DFT results

According to r2SCAN+D3(BJ), Zr3S3SeTe2 in Cm (biaxially strained by +3% in the (001) plane) has a longest distance from Zr to its first shell of neighbours of 2.975 Å and a strain normal to the (001) plane of -1.775 %.
According to DFT-r2SCAN, Zr4RuCu in Cmmm has a longest distance from Zr to its first shell of neighbours of 3.292 Å.